r2SCAN meta-GGA predicts that Sr2ZrO2S2 (I4/mmm) has a nearest neighbours (Zr–O) of 2.10 Å, a nearest neighbours (Zr–S) of 2.58 Å and a nearest neighbours (Sr–O) of 2.94 Å.

r2SCAN meta-GGA gives LaZn2In2 (I4/mmm) a nearest neighbours (Zn–Zn) of 2.40 Å, a nearest neighbours (Zn–In) of 2.77 Å and a nearest neighbours (La–Zn) of 3.36 Å.

r2SCAN meta-GGA gives Y3Rh2 (R-3, no. 148) a nearest neighbours (Y–Rh) of 2.81 Å.

r2SCAN+rVV10 gives C4H12B10O4 (P-1, no. 2) a nearest neighbours (H–O) of 1.01 Å, a nearest neighbours (H–B) of 1.18 Å, a nearest neighbours (C–O) of 1.22 Å and a nearest neighbours (C–C) of 1.51 Å.

r2SCAN+U gives Sr2CoRhO5 (Cmc2_1, no. 36) a nearest neighbours (Co–O) of 1.77 Å, a nearest neighbours (Rh–O) of 2.06 Å and a nearest neighbours (Sr–O) of 2.41 Å.

r2SCAN meta-GGA gives FeCo5Ir6 (P2/m, no. 10) a nearest neighbours (Co–Ir) of 2.57 Å and a nearest neighbours (Fe–Ir) of 2.59 Å.

r2SCAN meta-GGA predicts that NaRuO(AsO4) (C2/c, no. 15) has a nearest neighbours (As–O) of 1.69 Å, a nearest neighbours (Ru–O) of 1.85 Å and a nearest neighbours (Na–O) of 2.37 Å.

r2SCAN meta-GGA gives NbRh (Pmma, no. 51) a nearest neighbours (Nb–Rh) of 2.75 Å.

r2SCAN+U gives TlPb2PuCl8 (P2/m, no. 10) a nearest neighbours (Pu–Cl) of 2.72 Å, a nearest neighbours (Pb–Cl) of 2.82 Å and a nearest neighbours (Tl–Cl) of 3.12 Å.

r2SCAN+rVV10 gives Cs2BH4 (P2_1/m, no. 11) a nearest neighbours (B–H) of 1.23 Å and a nearest neighbours (Cs–H) of 3.07 Å.

r2SCAN meta-GGA predicts that Na3Er3ZrS8 (R-3m, no. 166) has a nearest neighbours (Zr–S) of 2.60 Å, a nearest neighbours (Er–S) of 2.70 Å and a nearest neighbours (Na–S) of 2.89 Å.

r2SCAN meta-GGA predicts that TaMnNi2 (P4/mmm, no. 123) has a nearest neighbours (Ni–Ni) of 2.58 Å and a nearest neighbours (Ta–Mn) of 2.58 Å.

r2SCAN meta-GGA predicts that CoRuS4 (P2_1/c, no. 14) has a nearest neighbours (S–S) of 2.19 Å, a nearest neighbours (Co–S) of 2.24 Å and a nearest neighbours (Ru–S) of 2.34 Å.

r2SCAN meta-GGA gives SrYRh2In4 (Amm2, no. 38) a nearest neighbours (Rh–In) of 2.75 Å, a nearest neighbours (Sr–Rh) of 2.89 Å and a nearest neighbours (Y–Rh) of 2.89 Å.

r2SCAN meta-GGA predicts that Zr3MnPd12 (P4/mmm, no. 123) has a nearest neighbours (Zr–Pd) of 2.75 Å, a nearest neighbours (Mn–Pd) of 2.79 Å and a nearest neighbours (Pd–Pd) of 2.79 Å.

r2SCAN+rVV10 predicts that La4Bi3As (Cmmm, no. 65) has a nearest neighbours (La–As) of 3.17 Å and a nearest neighbours (La–Bi) of 3.26 Å.